Computed values

a-SiO<sub>2</sub> terminated by OH at an areal density of 4.1 nm⁻², loss peak (mostly the antisymmetric C-H stretch of CH3 bonded to N) in the infrared difference spectrum (after less before, reacting groups only, field normal to the surface, 20 cm-1 line width) of the step O-H* + (O)2Hf(C5H5)(NMe2)* → (O)3Hf(C5H5)* + HNMe2 (earlier: HfCp(NMe2)3 binds at O-H and loses NMe2 as HNMe2, then the grafted group loses NMe2 as HNMe2 to another O-H), 1.5 nm² cell by r2SCAN+rVV10 (remark: not checked against measurements; one small patch, and a learned potential made the glass; the product may have lower forms) → per-cell reduction in infrared intensity I<sub>IR</sub>, from peak height as a single-line equivalent 28 km/mol